[LAK] tetragonal HfO₄W (#129): N(E) within ~0.4 eV of EF = 0.690 states/eV per atom
[HISS] monoclinic HNaSe (#11), shear strain of +1.5% between the [001] and [010] directions: calculated band gap Eg = 4.0 eV
[DFT (LDA)] cubic Si₃Y (#221): volume per atom = 17 Å^3/atom
[DFT-PBEsol] trigonal Au₂Ca₃Hg₂Sb₄ (#164): volume per atom = 26 Å^3/atom